When a surface Ni atom (bonded to 6 Al and 4 Ni, and to Hf of the adsorbate; 0.1 Å below the adsorbate-free surface's top heavy atom) beside intact adsorbed Hf(NMe2)4 on pristine NiAl(110) (θ = 1.08 nm⁻²) is calculated with r²SCAN on r²SCAN+rVV10 geometries, the Bader charge of Ni (ground state) is -2.04 e and the Bader charge of Ni (with the core hole, counting its charge) is -1.28 e.